DFT results

crystal  case  theory  remark  disproportionation energy U_eff for 2 D^q → D^(q+1) + D^(q−1), q = -1 [eV]
interstitial O near the interface of SiO2 on the polar faces of 4H-SiC (model 3)  4.6 Å into the 4H-SiC from interface 1, the Si face, (0001), of 4H-SiC against SiO2, bonded to 1 C + 1 Si at charge 0, bonded to 3 Si at charge -2  TASK  one site in one model; the same calculation in HSE06 missed its lab check  -1.58